Simulation summary

Calculations on the etch step (*N)2(*NH)SiH + HF(g) + NH3(g) → (*N)2(*NH)SiF + H2(g) + NH3(g) (HF replacing H, with NH3 as the proton's relay) on β-Si3N4(0001) with 6.0 Si-H and 6.0 NH per nm² (1.50 nm² cell) with r2SCAN+rVV10 (remark: the saddle covers only part of the step) yield a Si-F distance at the transition state (a bond that the reaction forms) of 1.68 Å, a N-H distance at the transition state (a bond that the reaction forms) of 1.01 Å, a H-H distance at the transition state (a bond that the reaction forms) of 0.97 Å, a fluorine–hydrogen separation in the transition state for the bond that breaks of 2.70 Å, a nitrogen–hydrogen separation in the transition state for the bond that breaks of 1.30 Å and a silicon–hydrogen separation in the transition state for the bond that breaks of 1.66 Å.